DFT results

(111) twin interface in beta-Ga$_2$O$_3$ by r2SCAN meta-GGA (remark: not checked against measurements) → grain boundary energy 0.742 J/m², excess volume per area -0.01 Å